Simulation summary

Be₂SnGeP₄ (space group I4̄, No. 82) | phonons at Γ and the response to a field (r2SCAN) | zero-frequency dielectric constant ε(0) given to AMSET: 11.3 | effective polar-optical-phonon (POP) energy: 42 meV
(C5H5NBr)(BF4) (space group C2/c) | phonons at Γ and the response to a field (r2SCAN) | zero-frequency dielectric constant ε(0) given to AMSET: 3.9 | effective polar-optical-phonon (POP) energy: 19 meV